Computed values

| crystal | method | remark | result |
|---|---|---|---|
| cubic ZrN(100) covered by rhombohedral Ni3S2(10-11) | r²SCAN+rVV10 | - | work of separation 1.96 J/m²; shortest distance across 1.94 Å; contact potential 2.54 eV |
| Pm-3m YbIn(111) on P6322 BaAl2O4(0001) | r²SCAN+rVV10 | this method failed a lab check: work of separation | work of separation 2.34 J/m² |
| rhombohedral RbTbSe2(10-14) covered by orthorhombic Cu2ZnSiS4(110), lattice match 2 | r²SCAN+rVV10 | - | work of separation 0.448 J/m²; shortest distance across 2.47 Å; interface dipole 0.804 eV |
| cubic ZnS(111)A covered by cubic Ag(111) | r²SCAN+rVV10 | this method failed a lab check: work of separation | work of separation 0.840 J/m² |
| I41/a CaZnF4(001) on I-4 Cu2ZnSnS4(001), fit 2 | r²SCAN+rVV10 | - | work of separation 0.699 J/m²; shortest distance across 2.08 Å; interface dipole -0.537 eV |
| AlF3(11−20) with a Rh(111) overlayer | r²SCAN+rVV10 | this method failed a lab check: a work of adhesion's change between two substrates | work of separation 0.350 J/m²; work of adhesion (at most twice the metal's surface energy) 0.348 J/m²; contact angle 150 degrees |
| cubic Ir(110) covered by tetragonal Ti5Si4(101) | r²SCAN+rVV10 | - | work of separation 5.79 J/m²; shortest distance across 2.31 Å; contact potential -0.581 eV |
| cubic TiN(100) covered by cubic ThSe(100) | r²SCAN+rVV10 | - | work of separation 1.35 J/m²; shortest distance across 2.55 Å; contact potential -0.143 eV |
| rhombohedral ZnPtF6(12-32) covered by orthorhombic ZrSi2(021), lattice match 2 | r²SCAN+rVV10 | this method failed a lab check: work of separation | work of separation 3.33 J/m² |
| orthorhombic YSi(010) covered by tetragonal In(101) | r²SCAN+rVV10 | - | work of separation 1.57 J/m²; shortest distance across 3.14 Å; contact potential 1.49 eV |
| orthorhombic CaTiO3(010) covered by tetragonal InGaP2(112) [zincblende (110)], lattice match 3 | r²SCAN+rVV10 | - | work of separation 0.621 J/m²; shortest distance across 1.92 Å; interface dipole 0.914 eV |
| monoclinic La2Si2O7(011) covered by SiC(110) (F-43m) | r²SCAN+rVV10 | - | work of separation 1.29 J/m²; shortest distance across 1.66 Å; interface dipole 4.14 eV |